Al(N(CH3)2)2(iPr-amd) adsorbed on Al-terminated θ-CuAl2(001) (iPr-amd: N,N'-diisopropylacetamidinate) was studied in r2SCAN+rVV10//rev-vdW-DF2 (remark: the same calculation in rev-vdW-DF2 missed its lab check on binding energies), where its adsorption Gibbs free energy ΔG_ads(T, p) at T = 200 °C and p = 10 Pa, harmonic approximation equals -0.57 eV, its adsorption Gibbs free energy ΔG_ads(T, p) at T = 300 °C and p = 10 Pa, harmonic approximation equals -0.20 eV and its adsorption Gibbs free energy ΔG_ads(T, p) at T = 400 °C and p = 10 Pa, harmonic approximation equals 0.17 eV.

N_O in amorphous Ga-Zn oxide (Ga:Zn = 1:5) (mean across 4 sites, defect anion's nearest neighbours 1 Ga and 2 Zn, Fermi level at Ec, referred to ½N₂ and ½O₂) was studied in hybrid DFT (HSE06) (remark: a learned potential made the glass; not checked against measurements, and a related check on crystals missed; a single hole may be bound too weakly), where its formation energy at charge 0 equals 4.54 eV.

An In atom (neighbours O at 2.03, 2.13, 2.15, 2.17 and 2.24 Å; nearest metal Ga at 3.17 Å; 4.13 Å from the defect) at an O vacancy (charge +1; the missing O was bonded to 1 In, 2 Ga and 1 Zn; nearest metals Ga at 1.9 Å, Zn at 2.0 Å, In at 2.3 Å, Ga at 2.5 Å and Ga at 3.1 Å) in amorphous multicomponent oxide with In, Ga and Zn cations in a mole ratio of 1:2:1 was studied in DFT (r2SCAN) (remark: not checked against measurements; a learned potential made the glass; this method's Ga and In couplings were 30 to 70% too small in two measured radicals; the isotropic part lacks core polarization; this form is never the stable one in HSE06), where its ¹¹⁵In isotropic hyperfine coupling constant equals 145 MHz, its principal hyperfine parameter Aii of ¹¹⁵In (smallest in magnitude) equals 143 MHz, its principal hyperfine parameter Aii of ¹¹⁵In (second largest in magnitude) equals 144 MHz and its ¹¹⁵In A-tensor principal value (largest by absolute value) equals 148 MHz.

Mn in place of Ti paired with a vacancy of O at the 180° domain wall on (100) in tetragonal PbTiO3 (with a and b clamped to SrTiO3, charge 0, defect at (0.5, 0.5, 0.5) and (0.5, 0, 0.5) of the non-polar parent's cell, one defect per 65 Å² of wall, wall moving held flat) was studied in HSE06 on r2SCAN+rVV10 geometries (remark: not checked against measurements; may not be converged with the cell's length), where its Eb (wall step through the defect, easier direction) equals 0.156 eV, its migration barrier for the domain-wall step through the defect, harder direction equals 0.156 eV, its overall activation energy for the domain wall to cross the defect, easier direction equals 0.931 eV, its ΔE_barrier for the DW to pass the defect, overall, harder direction equals 0.932 eV and its Eb of the pristine domain wall (same wall area) equals 0.402 eV.

Within r2SCAN+rVV10, a single Mo adatom on α-cristobalite SiO2(101) with 4.9 Si-CH3 per nm² (prior to any reaction with the substrate) (remark: this method missed its lab check; rests on an intact structure that is metastable against reacting with the surface) is found to have a binding energy relative to the free atom (positive = bound) of 0.24 eV.

The reaction SiH3CH3(g) → SiH3* + CH3* (dissociative adsorption) at the two atoms of one dimer (bare Si and bare Si) on otherwise H-covered Si(001) with a (2×1) reconstruction (in-plane supercell area 2.36 nm²) was studied in HSE06-D3(BJ)//r2SCAN+rVV10 (remark: r2SCAN+rVV10 missed its lab check on barriers), where its Ea from the adsorbed state equals 1.32 eV, its TS energy vs. separated reactants equals 0.71 eV, its barrier for the reverse reaction equals 3.20 eV and its energetic span of the reaction path (largest rise from any state to a later one) equals 1.32 eV.

Within HSE06 ΔSCF on r2SCAN geometries, the Sn_Y defect in C-type Y₂O₃ (charge +1, on the Y site with 6 O at 2.28 Å, atom: O with 1 Sn at 2.12 Å and 3 Y at 2.30 to 2.38 Å, 2.1 Å from the defect) (remark: such values missed their lab check) is found to have an O 1s binding energy shift with respect to the pristine bulk of 0.62 eV.

Br adatom on the Al-terminated (110) surface of Al₃Ti was studied in rev-vdW-DF2, where its vibrational zero-point energy change accompanying adsorption equals 0.02 eV, its total net Bader charge summed over the adsorbate atoms equals -0.81 e, its ΔΦ upon adsorption (1 adsorbate per 1.4 nm²) equals 0.15 eV and its harmonic ν_max of the adsorbate equals 140 cm-1.

Within r2SCAN+rVV10 on r2SCAN geometries, an extra In atom in amorphous SiO2 (charge +1, mean over cells) (remark: the same calculation in r2SCAN missed its lab check; a learned potential made the glass) is found to have a migration barrier over 10 Å from the lowest-energy site of 0.86 eV.

Within DFT (r2SCAN), the Fe_Ga-Hᵢ associate in wurtzite GaN (charge +1, C3v symmetry, local vibrational mode: the 2nd highest of 3, a bend or wag of H across its bond to N, 2-fold degenerate) is found to have a kinetic energy distribution (KED) fraction for the H atom in the defect of 0.67 and a fraction of the mode's kinetic energy on one N atom 1.02 Å from the defect H atom of 0.23.

Within DFT (PBEsol), Zn₄Pt₄La₃ [No. 71] (r2SCAN-relaxed structure, a < b < c) is found to have a ballistic conductance per unit area across the (111) plane of 0.472 ×10¹⁵ S/m².

gaseous ZrCl3(SMe)⁺ (doublet, cation of: trichloro(methanethiolato)zirconium) was studied in ωB97X-D3(BJ), where its Hirshfeld charge q(Zr) equals 0.72 e, its charge on each chlorine atom by Hirshfeld partitioning equals -0.08 e, its Hirshfeld charge on the methanethiolato ligand equals 0.50 e, its Hirshfeld ρs(Zr) equals 0.03, its unpaired spin population on each chlorine from Hirshfeld analysis equals 0.01 and its Hirshfeld spin population on the methanethiolato ligand equals 0.94.

Within scalar-relativistic MP2, an isolated neutral C–O atom pair (classical trajectories on the repulsive branch of the lowest potential curve found, at the stated c.m. energy) (remark: not checked against measurements) is found to have a transport cross section at 100 eV of 1.10 Å², a transport cross section at 300 eV of 0.624 Å², a transport cross section at 1000 eV of 0.230 Å² and a transport cross section at 3000 eV of 0.0758 Å².

Within CCSD(T)//ωB97X-D3(BJ), the gas-phase dissociative ionization e⁻ + InMe(NEtMe) → In(NEtMe) + CH3⁺ + 2 e⁻ (remark: not checked against measurements) is found to have a 0 K thermochemical threshold energy of 10.55 eV.

interstitial H near the SiO₂/Si₀.₇₅Ge₀.₂₅(110) interface, with the Si₀.₇₅Ge₀.₂₅ strained to Si (amorphous SiO₂ layer, 5.2 Å away from interface 2, bonded to 1 oxygen when the charge is +1 and to 1 silicon when it is -1) was studied in hybrid DFT (HSE06) (remark: one site in one model; one charge is only metastable; this method missed its lab check), where its +1/0 CTL relative to the Si₀.₇₅Ge₀.₂₅ VBM equals 1.50 eV, its trap depth below the Si₀.₇₅Ge₀.₂₅ conduction band edge, +1/0 transition equals -0.61 eV, its (+1/0) charge transition level above the a-SiO₂ VBM equals 5.36 eV, its energy from the +1/0 transition level up to the amorphous SiO₂ CBM equals 2.11 eV, its +1/-1 CTL relative to the Si₀.₇₅Ge₀.₂₅ VBM equals 0.94 eV and its trap depth below the Si₀.₇₅Ge₀.₂₅ conduction band edge, +1/-1 transition equals -0.05 eV.

substitutional F at the O site in a-InGaZnO with In:Ga:Zn = 3:2:1 (parent site O, CN = 4: Ga (2.00 Å), In (2.15, 2.17, 2.23 Å)) was studied in hybrid DFT (HSE06) (remark: a learned potential made the glass; not checked against measurements; one site in one model; includes a lasting rearrangement of the glass), where its (+/−) CTL below the CBM equals -0.73 eV.

Within r2SCAN+rVV10, the band of the scissor of OH2 bonded to Al (the higher in wavenumber of 2 such; one mode per cell) on AlN(0001) with H₂O on one quarter of the topmost Al atoms and OH on all the others (1.0 nm² per periodic cell) (remark: not checked against measurements; the slab has an unscreened polarization field; noisy force constants) is found to have a per-cell infrared absorption intensity for light polarized normal to the surface of 15 km/mol.

One H2O molecule in amorphous SiBCN containing 8 atomic percent hydrogen (modeled as Si₂₈B₂₄N₅₄C₈H₁₀) was studied in transition-state theory on PBE0-D3(BJ) on r2SCAN+rVV10 geometries (remark: not checked against measurements; the glass is a bond-switching model; for the intact gas, which may also react with the glass; may be too low, as a cell with no path isn't counted; uncertain by an order of magnitude or more; a real film may be far more permeable; in some cells what the saddle joins is unconfirmed, or the barrier is only a lower bound for its path, or a lower path may be missing, or the gas only turns or shifts at the saddle), where its log10 of the permeability coefficient in mol/(m·s·Pa) at infinite dilution and 200 °C, median over 4 simulation cells equals -19.2 and its log10 of the permeability coefficient in mol/(m·s·Pa) at infinite dilution and 400 °C, median over 4 simulation cells equals -18.1.

Within r2SCAN with HSE06 band edges, In on Pb's site in Pb2ZrTiO6 [R3m] (on the 3a site with 9 O neighbours at a mean 2.77 Å, with the pure elements as reservoirs) (remark: not checked against measurements) is found to have an energy of defect formation with the Fermi level at the gap centre of 0.42 eV and an equilibrium charge state for a mid-gap Fermi level of 1 e.

Within DFT (r2SCAN), RuTaSi [No. 46] (relaxed using the r2SCAN functional, c the shortest axis and b the longest) is found to have a ρ₀λ product along a (constant mean free path approximation) of 12.7 ×10⁻¹⁶ Ω m², a product of bulk resistivity and electron mean free path for current along b, with constant mean free path of 47.1 ×10⁻¹⁶ Ω m², a ρ₀λ product along c (constant mean free path approximation) of 60.4 ×10⁻¹⁶ Ω m² and a ρλ product (constant mean free path, from the direction-averaged conductivity) of 25.8 ×10⁻¹⁶ Ω m².

Within HSE06-D3//r2SCAN+rVV10, hexafluoroacetylacetone (enol) adsorbed on β-Si3N4(0001) with 6.0 F and 6.0 NH per nm² (coverage 0.67 × 10¹⁴ cm⁻², molecular state) (remark: not checked against measurements) is found to have an E_ads (negative for stable adsorption) of -0.51 eV.

Ta-doped InGaZnO₄ (R3m, 25% of Ga sites substituted, 3.1×10²¹ cm⁻³) (crystalline, separate Ga and Zn layers, periodic dopants (q = 0), undoped r2SCAN cell, w/o SOC) was studied in TASK on r2SCAN geometries (remark: not checked against measurements), where its mean energy of the lowest majority-spin Ta d level in the conduction band (above the valence band edge) equals 4.64 eV, its bottom of the lowest majority-spin Ta d level in the conduction band (above the valence band edge) equals 4.37 eV, its top of the lowest majority-spin Ta d level in the conduction band (above the valence band edge) equals 4.76 eV, its occupancy of the lowest majority-spin Ta d level in the conduction band equals 48 % and its share on Ta of the lowest majority-spin Ta d level in the conduction band equals 72 %.

CH₃CNCH₃* → CH₃NCCH₂* + H* on Ru(101̄1) was studied in optB88-vdW//rev-vdW-DF2 (remark: not checked against measurements), where its reaction energy at infinite separation of the adsorbed species equals -0.20 eV.

The reaction O(surface) + 2 HF(g) → 2 F(surface) + H2O(g) on HfO₂ (amorphous, initially bare) after 2-for-1 substitution of F for O at 7.5 O sites per square nanometer (1.20 nm² slab cell) was studied in HSE06//r2SCAN+rVV10 (remark: not checked against measurements; a rebuilt layer, which a real surface needn't reach; one patch of a glass that a learned potential made; the slab may be too thin), where its average reaction energy from zero to this coverage equals -1.69 eV and its interval-averaged reaction energy (coverage from 5.0/nm² to the current coverage) equals -1.25 eV.

The O_F defect in cubic CaF₂ (charge -1, atom: Ca with 1 O at 2.22 Å and 7 F at 2.38 to 2.49 Å, 2.2 Å from the defect) was studied in HSE06 ΔSCF on r2SCAN geometries (remark: such values missed their lab check, which had only other elements), where its Ca 2p binding energy shift with respect to the pristine bulk equals -1.54 eV.

N on C's site next to interstitial O in 4H-SiC [P63mc] (4H polytype, charge 0, spin 1/2, on the quasi-cubic site of C, about Cs symmetry) was studied in hybrid DFT (HSE06) (remark: this charge is never the stable one), where its summed spin population Σρ(C) equals 0.26 electrons, its summed spin population Σρ(N) equals 0.06 electrons, its summed spin population Σρ(O) equals 0.01 electrons and its summed spin population Σρ(Si) equals 0.67 electrons.

An H atom (of a hydroxyl; nearest O at 0.965 and 2.66 Å; its O has Zn at 2.11 Å (which has 3 O), In at 2.16 Å (5 O), Ga at 2.28 Å (5 O)) at interstitial H (charge -1; as a hydroxyl; nearest metals Zn at 2.6 Å, In at 2.7 Å, Ga at 2.7 Å, Zn at 2.8 Å and Ga at 2.9 Å) in low-density amorphous InGaZnO₄ (4.75 g/cm³) was studied in HSE06 on r2SCAN geometries (remark: such values missed their lab check, which had only other elements; a learned potential made the glass; metals trap two of the electrons, and in HSE06 such forms are almost never as stable as charge +1; includes a lasting rearrangement of the glass), where its ²H NMR quadrupolar coupling parameter C_Q equals 0.305 MHz and its asymmetry parameter of the nuclear quadrupole interaction equals 0.04.

Within optB86b-vdW, a bilayer of WSSe (S-W-Se from the bottom) sliding from AbA BaB to AbA CbC stacking (anion positions in capital letters, lowest atomic plane first) (remark: not checked against measurements) is found to have a lattice constant (fixed at the monolayer value) of 3.232 angstrom, a change in the vacuum-to-vacuum electric potential difference, top minus bottom of -14.0 mV and a switchable 2D polarisation (half the magnitude of the change in vertical dipole per unit area) of 0.062 pC/m.

A Zn atom (bonded to 4 O; 3.30 Å from the defect) at interstitial H (charge -1; as H on metal; nearest metals Zn at 1.7 Å, Zn at 1.8 Å, In at 2.2 Å, Zn at 3.3 Å and Zn at 3.3 Å) in amorphous indium-zinc oxide (1:1 In:Zn) was studied in LAK on r2SCAN geometries (remark: such values missed their lab check; a learned potential made the glass; usually not the lowest form at this charge; includes a lasting rearrangement of the glass), where its QCC C_Q for Zn-67 equals 21.1 MHz.

the gas-phase reaction SnEtCl3 → SnCl3 + Et was studied in a collision-limit estimate on ωB97M-V//PBE0-D3(BJ) (remark: not checked against measurements), where its upper-bound log10 k(p→∞) at 200 °C, with k in s⁻¹ equals -10.4, its upper-bound log10 k(p→∞) at 300 °C, with k in s⁻¹ equals -5.1 and its upper-bound log10 k(p→∞) at 400 °C, with k in s⁻¹ equals -1.5.

Within ωB97M-V/SMD//B3LYP-D4, the fourth transition state in the aqueous cleavage of the Si-N bond of Si(NH2)2-NH in the ring Si(NH2)2NH(SiH2NH) (a cluster model of silicon nitride) by water (helped by H3PO4) (3 further explicit waters, etchant at 1 mol/L, associative path; at this point: Si-O forms and H transfer) is found to have a Si–N(leaving group) Wiberg bond index of 0.46, a central Si atomic charge (IAO) of 1.73 e, an IAO charge on the leaving N of -0.94 e and a Wiberg bond order (WBO) of the forming silicon–oxygen bond of 0.16.

Ru on Zr's site in monoclinic ZrO2 [P21/c] was studied in hybrid DFT (HSE06) (remark: a charge may not be stable), where its q_min (lowest stable charge state) equals -4 e.